Computed values

crystal; theory; remark; result
Rh-substituted CoAl(110) (one Al replaced in the terminating Al/Co plane); rev-vdW-DF2; -; "height of the rhodium atom over the uppermost atoms of the pristine surface -0.06 Å; Rh offset from the lattice site 0.06 Å; nearest Rh–Co separation 2.48 Å; nearest Rh–Al separation 2.75 Å; Bader charge of the rhodium atom -0.64 e; largest atomic displacement in the host lattice 0.09 Å"
Rh in place of one Ta atom 0.9 Å below the N-terminated ε-TaN(10-11) surface; rev-vdW-DF2; a host atom moved far off its site; "height of the rhodium atom over the uppermost atoms of the pristine surface -1.26 Å; Rh offset from the lattice site 0.40 Å; nearest Rh–N separation 2.07 Å; nearest Rh–Ta separation 2.52 Å; Bader charge of the rhodium atom -0.27 e; largest atomic displacement in the host lattice 1.32 Å"